First-principles data

According to r²SCAN, Cr3Te4 (R-3) has a formation energy of -0.1 eV/atom.